Simulation summary

RPBE//rev-vdW-DF2 run on surface reaction Si3H8(ads) → SiH3SiH2(ads) + SiH3(ads) on Co/Si-terminated CoSi(100) with preadsorbed Si at a coverage of 13.7 nm⁻², slab area 1.17 × 10⁻¹⁴ cm² per cell finished: reverse activation barrier from the separately adsorbed products = 2.82 eV, saddle-point energy with respect to the gaseous reactant = 1.56 eV
rev-vdW-DF2 run on dissociation of adsorbed CH3CH2I into adsorbed C2H5 and I on F-precovered Mo(110) (10.7 F atoms per nm²), slab area 1.12 × 10⁻¹⁴ cm² per cell (remark: this method missed its lab check on clean surfaces' barriers; the layer rearranges into a higher form than its reference, and a lower one may exist; the layer has a lower arrangement that the search missed; further bonds break past the saddle) finished: reverse activation barrier from the separately adsorbed products = 1.85 eV